Calculated properties

Crystal & Space group & Case & Functional & Remark & Result \\
\hline
arsenopyrite-type RuSbTe & - & - & a search for surface states (r2SCAN) & may differ on a face or cut of like energy & calculated combined extension of occupied and unoccupied surface states into the gap 0.69 eV \\
Ru4AlGe3 & P4/mmm & - & r2SCAN & - & calculated density 9.99 g/cm³; decomposition energy (negative if stable) 20 meV per atom; E_coh 5.43 eV atom⁻¹; total density of states (TDOS) at E_F 0.20 per eV per atom \\
MgMnTe2 & Pna21 & - & r2SCAN+rVV10 & - & calculated density 4.31 g/cm³; decomposition energy (negative if stable) 20 meV per atom; E_coh 3.35 eV atom⁻¹ \\
AgPtPS2 & Cmc21 & - & a calculation of effective masses (r2SCAN on HSE06's structure, without spin-orbit coupling) & - & magnitude of the exchange splitting of the conduction band edge 0.00 eV; interband spacing to the next-higher band at the electron band edge 0.86 eV; minimum splitting between the top two valence bands near the VBM 0.49 eV; hole effective mass in the lightest direction 0.30 m_e; maximum eigenvalue of the hole effective-mass tensor 1.29 m_e; depth of the highest opposite-spin valence state below the valence band maximum 0.00 eV \\
Al2Si2O7 & C2/c & - & r2SCAN & - & electronic dielectric permittivity ε_el (r2SCAN meta-GGA) 2.71 \\
BeHfTe & Cmcm & - & r2SCAN+rVV10 & - & elongation of the equilibrium morphology 1.08; Wulff shape flatness 5.62; Wulff area fraction of the main facet family 74 %; Wulff-averaged surface energy 0.51 J m-2; 5 nm particle formation energy -0.532 eV atom⁻¹; particle sphericity from the Wulff construction 0.58 \\
AgZnInTe3 & Cm & - & r2SCAN+rVV10 & - & bulk modulus 47 GPa \\
ordered Hg0.75Cd0.25Se & Pmn21 & point defect V_Se & a hydrogen-like model (on r2SCAN+rVV10's band mass) & a hydrogen-like estimate & ΔE between deepest V_anion level and nearest band edge (HSE06) 0.01 eV; depth of the defect donor level from the conduction band edge (HSE06 hybrid functional) 0.00 eV \\
W3Si4 & I4mm & - & r2SCAN & - & calculated bandgap 0.00 eV \\
CsFeF3 & C2/c & - & r2SCAN+U & - & formation enthalpy -2.76 eV atom⁻¹ \\
raspite (lead tungstate) & P21/c & (10-2) facet & r2SCAN & perhaps lowered by a distortion & surface energy σ 0.46 J m-2 \\
ordered In0.5Ga0.5Bi & P4/nmm & - & r2SCAN+rVV10 & - & bulk modulus 35 GPa \\
Y15CoO16(O2)8 & Cm & - & r2SCAN & - & shear modulus 56 GPa; modulus of elasticity in tension 150 GPa \\
Ni5O4(AsO4)2 & C2/m & - & r2SCAN & - & magnetic moment per atom 0.00 Bohr magnetons per atom \\
Ca4MnO6 & R-3c & - & r2SCAN & - & calculated bandgap 3.01 eV \\
(11-21) Y3Ni2In3 surface & P-62m & - & r2SCAN & - & O adsorption energy (r2SCAN) -2.36 eV \\